Simulation summary

compound & system & functional & result \\
\hline
gas-phase reaction GaCl2(OCH2CF3) → GaCl2 + OCH2CF3 & - & PBE0-D3(BJ) & Ga-L bond length in the reactant (L = leaving ligand, bound through O) 1.770 angstrom; total Wiberg-Mayer bond order to the leaving ligand 0.80; relaxed force constant of the bond that breaks 347 N/m; total Bader charge of the departing ligand in the reactant complex -0.63 e; vertical bond dissociation energy, electronic energy only 368 kJ mol⁻¹ \\
the gas-phase reaction Ga(OEt)3 → Ga(OEt)2 + OEt & - & PBE0-D3(BJ) & Ga-L bond length in the reactant (L = leaving ligand, bound through O) 1.766 angstrom; total Wiberg-Mayer bond order to the leaving ligand 0.85; relaxed force constant of the bond that breaks 379 N/m; total Bader charge of the departing ligand in the reactant complex -0.62 e; vertical bond dissociation energy, electronic energy only 372 kJ mol⁻¹ \\
gas-phase reaction GaH3(OH2) → GaH3 + H2O & - & PBE0-D3(BJ) & Ga-L bond length in the reactant (L = leaving ligand, bound through O) 2.212 angstrom; total Wiberg-Mayer bond order to the leaving ligand 0.29; relaxed force constant of the bond that breaks 50 N/m; total Bader charge of the departing ligand in the reactant complex 0.05 e; vertical bond dissociation energy, electronic energy only 63 kJ mol⁻¹ \\
gas-phase reaction GaMe2(hfac) → GaMe2 + hfac & hfac: hexafluoroacetylacetonato & PBE0-D3(BJ) & Ga-L bond length in the reactant (L = leaving ligand, bound through O) 1.995 angstrom; total Wiberg-Mayer bond order to the leaving ligand 0.87; total Bader charge of the departing ligand in the reactant complex -0.75 e; vertical bond dissociation energy, electronic energy only 523 kJ mol⁻¹ \\